## C6H4CuN6O2 (P2_1/m, No. 11)
DFT-HSE06 results
calculated energy gap: 3.91 eV

## ReK2O3 (P6_3/mcm, No. 193)
DFT-r2SCAN results
calculated energy gap: 2.59 eV